DFT results

Formula & Space group & System & Theory & Electron work function [eV] \\
\hline
CaNiIn2 & Cmcm & (041) surface, no spin & r2SCAN & 3.49 \\
VCoB3 & #63 & (151) surface, no spin & r2SCAN & 4.78 \\